When Ni at a (10-13)[1-210] STGB in hcp Ru (solute coverage of 1.5 nm⁻²) is calculated with DFT (r2SCAN) (remark: this method missed its lab check), the most negative segregation energy among the sites, from the most stable site in bulk Ru (negative = attractive) is -0.45 eV.